## CoNi2B (110) surface [Cmcm], 10.3 Å thick layer
r2SCAN results
density of electronic states g(E) within roughly 0.2 eV on either side of the Fermi level: 0.646 states/eV per atom
spin polarisation near the Fermi level: -45.52 %
largest atomic spin magnetic moment: 1.917 μB

## FeCo4Ni8 (100) surface [C2/m], 3.9 Å thick layer
r2SCAN results
density of electronic states g(E) within roughly 0.2 eV on either side of the Fermi level: 0.994 states/eV per atom
spin polarisation near the Fermi level: -74.91 %
largest atomic spin magnetic moment: 3.023 μB

## GaSe, neutral Se-on-Ga antisite in a sheet, 36-atom cell
r2SCAN results
distance between the outermost atomic planes: 4.900 Å
average outward displacement of the defect's nearest neighbors: 0.229 Å
displacement d_max of the most displaced host atom: 0.246 Å

## zinc-blende ZnTe, substitutional Ir on the Zn site, 1 out of 16
LDA results
remark: doubtful: it includes the strain energy of another functional's geometry
substitution energy: 3.91 eV

## VFe2S4 [Cm]
PBEsol results
computed energy gap: 0.00 eV

## MgYPt2 [P4/mmm], (110) surface, 9.8 Å film
HSE06 results
remark: doubtful
work function Φ: 3.69 eV

## ZrW4Mo5 (110) surface [P4/mmm], 8.9 Å thick layer
r2SCAN results
specific surface energy: 2.96 J/m2

## Hf3Al2, thin film exposing the (100) face, ~11 Å thick, outermost Al replaced by Sn
PBEsol results
work function Φ: 4.01 eV

## Cs2ThI6 [P-3m1]
r2SCAN results
remark: doubtful
directionally averaged hole effective mass (harmonic mean): 1.116 m₀

## Sc5PtNi4 (110) surface [P4/mmm], 8.9 Å thick layer
HSE06 results
remark: doubtful
density of electronic states g(E) within roughly 0.2 eV on either side of the Fermi level: 0.516 states/eV per atom

## AuCoS2 [P2/c], substitutional Hg on the Au site, 1 out of 8
PBEsol results
computed E_LUMO − E_HOMO: 0.000 eV

## TiTe2 [P63mc]
r²SCAN+D3(BJ)-ATM+SOC results
formation enthalpy: -0.82 eV atom⁻¹
measured: TiTe2 (P-3m1): formation enthalpy -50.9 kcal/mol

## antifluorite magnesium silicide, substitutional Mo on the Mg site, 1 out of 16
HSE03 results
remark: doubtful: the moment doesn't fit the electron count, so bands are partly filled on this k-mesh
computed E_LUMO − E_HOMO: 0.000 eV
net spin magnetisation per cell: 2.74 μB
largest atomic spin magnetic moment: 1.812 μB

## Cd2Zn3S5 [Cm], neutral missing Cd atom (site 1 of 2), 30-atom supercell, elemental reference states
MACE-MPA-0+D3(BJ) (machine-learned potential) results
defect formation enthalpy ΔH_f: 3.00 eV

## Mg2Fe3P [R-3m]
WC results
remark: not the ground state
density of electronic states g(E) within roughly 0.4 eV on either side of the Fermi level: 0.770 states/eV per atom
spin polarisation near the Fermi level: -33.45 %
largest atomic spin magnetic moment: 1.611 μB

## Sr2PtPd3Si4 [C222], neutral missing Pd atom (4-fold site), 30-atom supercell, elemental reference states
SG4 results
remark: doubtful: it includes the strain energy of another functional's geometry
defect formation enthalpy ΔH_f: 2.12 eV

## Y3Zn9Al2 [C2/m], substitutional Pb on the Al site, 1 out of 4
r²SCAN+SOC results
density of electronic states g(E) within roughly 0.4 eV on either side of the Fermi level: 0.403 states/eV per atom

## Ba8AgAs5 [I-4], neutral Ag-on-As antisite defect (site 1 of 2), supercell of 28 atoms
PBEsol results
remark: doubtful: the moment doesn't fit the electron count, so bands are partly filled on this k-mesh
computed largest gap near E_F: 0.537 eV
computed E_LUMO − E_HOMO: 0.000 eV

## CsRb2CdF5 [Immm]
SCAN results
remark: doubtful: it includes the strain energy of another functional's geometry
formation enthalpy: -2.80 eV atom⁻¹

## Ca2ZnO3 [Cmc21], S substituting for O (4-fold site), 1 in 24
DD-PBE0 results
computed largest gap near E_F: 4.585 eV
computed E_LUMO − E_HOMO: 4.585 eV

## InGa2Al3P6 (100) surface [C2], 17.6 Å thick layer
r2SCAN results
valence band maximum below the vacuum level: 5.80 eV

## half-Heusler YbPdBi (110) surface, 9.4 Å thick layer
v2-sregTM results
work function Φ: 3.84 eV

## MnAu2Al [P4/mmm], neutral missing Mn atom, 32-atom supercell, elemental reference states
r²SCAN+rVV10 results
remark: not the ground state; doubtful: it includes the strain energy of another functional's geometry
defect formation enthalpy ΔH_f: 0.92 eV

## cesium hexachloroplumbate(IV) [P-3m1]
OFR2 results
electron band mass: 0.77 m₀

## BeCd3Se4 [P-43m]
PBEsol results
computed largest gap near E_F: 1.115 eV
computed E_LUMO − E_HOMO: 1.115 eV

## Cs2NaMnH6 [P-3m1]
HSE06 results
remark: doubtful: the k-points may have missed a band edge, or a crossing of bands
computed energy gap: 2.54 eV

## Sr3Al2SnGe (100) surface [Imm2], 4.3 Å thick layer
PBEsol results
work function Φ: 2.90 eV

## La3TiAl2O9 [Cmmm], neutral missing O atom (site 2 of 4), 30-atom supercell, elemental reference states
r2SCAN results
defect formation enthalpy ΔH_f: 6.19 eV

## Cu2GaAl3 [P-4m2], neutral missing Al atom (site 3 of 3), 48-atom supercell, elemental reference states
r2SCAN results
remark: doubtful
defect formation enthalpy ΔH_f: 2.12 eV

## Mg3SSe2 (100) surface [Immm], 7.6 Å thick layer
HSE06 results
⟨d_NN⟩: 2.502 Å
film thickness measured between the outermost atomic centers: 6.052 Å
smallest interatomic separation: 2.419 Å

## Al2Si2O7 [C2/m]
MACE-MPA-0+D3(BJ) (machine-learned potential) results
V/N: 9.9 Å³ per atom

## Pd2AuBi [Fm-3m], (110) surface, 9.3 Å film
r2SCAN results
work function Φ: 4.62 eV